First-principles data

1. Ge₃La₃Rh₂ [#63]: r2SCAN meta-GGA mean atomic volume 23.0 Å³ per atom